Computed values

We ran DFT (r2SCAN) on calcium yttrium ruthenium oxide (CaYRu₂O₆) (space group Amm2, orthorhombic) and found that its highest magnetic moment on any atom is 0.81 μB, its magnetization is 0.00 T, its abs((N_↑ − N_↓)/(N_↑ + N_↓)) at E_F is 0.0 % and its energetic preference for ferromagnetism over the lowest-lying alternative ordering is -40 meV per magnetic atom.

We ran r²SCAN+rVV10 on Cs3CdCl5 (space group I4/mcm) and found that its net magnetic moment μ is 0.00 μB/atom.

When titanium oxide (TiO₂) (space group C2, monoclinic) is calculated with hybrid DFT (HSE06), the theoretical minimum direct band gap is 4.35 eV, the D_calc is 2.30 g/cm^3 and the E_compound − E_competing phases is 141 meV/atom. As measured, TiO2 (anatase, I41/amd) has a smallest direct gap of 3.5 eV. As measured, TiO2 (phase not stated) has a density of 4.24 g/cm³ (given as specific gravity).

When Mg₂Cr₂Si₂C (space group I4/mmm, tetragonal) is calculated with the learned potential PET-OMATPES, at its own relaxed structure and not DFT's, the volume after relaxation with a machine learning potential is 14.73 Å³/atom, the ML-potential energy of formation for structures optimised with the same potential is -0.133 eV atom⁻¹ and the formation energy with respect to competing phases, with relaxations and energies from the same ML interatomic potential is 112 meV/atom.

We ran DFT-PBEsol on magnesium vanadium oxide (MgV₂O₆) (space group I4/mmm, tetragonal) and found that its D_calc is 1.48 g/cm^3.

When Ti₄NiBe intermetallic (space group Cmmm, orthorhombic) is calculated with r²SCAN+rVV10, the D_calc is 4.98 g/cm^3, the E_compound − E_competing phases is 49 meV/atom, the E_coh per atom is 4.90 eV atom⁻¹ and the DOS(E_F) is 0.62 per eV per atom.

We ran Slack's formula on r²SCAN+rVV10's elastic constants on thallium barium tin telluride (Tl₄BaSnTe₄) (space group R3̄m, rhombohedral) and found that its κ_L (Slack, 300 K) is 0.8 W m-1 K-1.

We ran DFT-PBE on lithium strontium titanium selenide (Li₂SrTiSe₄) (space group Fddd, orthorhombic) (spin-unpolarized) and found that its cell volume per atom is 25.4 Å³/atom.

We ran hybrid DFT (HSE06) on cesium magnesium sulfide (Cs₂Mg₃S₄) (space group C222, orthorhombic) and found that its net magnetic moment μ is 0.00 μB/atom.

We ran DFT-PBE on potassium sodium oxide (KNaO) (space group C2/c, monoclinic) and found that its D_calc is 2.18 g/cm^3, its E_compound − E_competing phases is 38 meV/atom and its E_coh per atom is 2.76 eV atom⁻¹.

When Na3LiLaBr5 (space group R3m) is calculated with HSEsol, the net magnetic moment μ is 0.00 μB/atom.

We ran hybrid DFT (HSE06) on CaTaO₂N (space group P1̄, triclinic) and found that its net magnetic moment μ is 0.00 μB/atom.

We ran DFT (r2SCAN) on titanium tungsten carbide (Ti₃W₂C₅) (space group R3̄m, rhombohedral) and found that its net magnetic moment μ is 0.00 μB/atom.

We ran r²SCANh on radium actinium tantalum oxide (Ra₂AcTaO₆) (space group R3̄, rhombohedral) and found that its cell volume per atom is 17.3 Å³/atom.

When potassium lithium fluoride (KLiF₂) (space group I4̄2d, tetragonal) is calculated with r²SCAN0, the net magnetic moment μ is 0.00 μB/atom.

When silver yttrium cadmium telluride (AgYCdTe₃) (space group R3m, rhombohedral) is calculated with r²SCAN+rVV10, the formation energy per atom is -0.86 eV atom⁻¹.

When bismuth nickel hafnium oxide (Bi₂NiHfO₆) (space group R3, rhombohedral) is calculated with DFT (r2SCAN), the highest magnetic moment on any atom is 1.67 μB, the magnetization is 0.00 T and the energetic preference for ferromagnetism over the lowest-lying alternative ordering is -2 meV per magnetic atom.

When Ni4CuAl3 (space group R-3m) is calculated with DFT (r2SCAN), the cell volume per atom is 11.5 Å³/atom.

We ran DFT (r2SCAN) on NiZn₂Ga₂ intermetallic (space group Pn3̄m, cubic) and found that its formation energy per atom is -0.07 eV atom⁻¹.

We ran DFT (r2SCAN) on Rb₂TeO₄ (space group I4̄, tetragonal) and found that its theoretical band gap is 3.57 eV.

We ran DFT (r2SCAN) on ZrCuZn intermetallic (space group P4₁22, tetragonal) and found that its D_calc is 7.67 g/cm^3, its E_compound − E_competing phases is 33 meV/atom, its E_coh per atom is 3.93 eV atom⁻¹ and its DOS(E_F) is 0.64 per eV per atom.

We ran DFT-PBE on zirconium cobalt hydride (Zr₂CoH₅) (space group I4cm, tetragonal) and found that its formation energy per atom is -0.42 eV atom⁻¹.

When lithium manganese phosphide (LiMnP) (space group Pnma, orthorhombic) is calculated with r²SCAN+rVV10, the formation energy per atom is -0.63 eV atom⁻¹.

We ran DFT (r2SCAN) on SrB₄O₇ (space group Cm, monoclinic) and found that its bulk modulus B_0 is 107 GPa.

We ran DFT (r2SCAN) on YMnNi intermetallic (space group Imma, orthorhombic) and found that its highest magnetic moment on any atom is 3.47 μB, its magnetization is 0.73 T, its abs((N_↑ − N_↓)/(N_↑ + N_↓)) at E_F is 28 % and its energetic preference for ferromagnetism over the lowest-lying alternative ordering is 75 meV per magnetic atom.

When NaBiV2O6 (space group P4mm) is calculated with hybrid DFT (HSE06), the theoretical minimum direct band gap is 3.30 eV.

When Na₃Si₅B₃O₁₆ (space group P2₁, monoclinic) is calculated with DD-r²SCANH, the theoretical band gap is 9.87 eV.

When Y5Cu4Si4Br2 (space group P-3m1) is calculated with DFT-PBE, the net magnetic moment μ is 0.00 μB/atom.

When lithium copper sulfide (LiCuS) (space group C2/c, monoclinic) is calculated with hybrid DFT (HSE06), the theoretical minimum direct band gap is 2.64 eV, the D_calc is 3.62 g/cm^3 and the E_compound − E_competing phases is 7 meV/atom.

When NaRa2Cd2Bi4 (space group Cmce) is calculated with r²SCAN+rVV10, the theoretical band gap is 0.00 eV.

We ran DFT-PBE on Mg₂SiO₄ (space group Fd3̄m, cubic) and found that its net magnetic moment μ is 0.00 μB/atom.

We ran DFT (r2SCAN) on Zn2GaAlTe4 (space group Ama2) and found that its D_calc is 5.05 g/cm^3, its E_compound − E_competing phases is 142 meV/atom and its E_coh per atom is 2.69 eV atom⁻¹.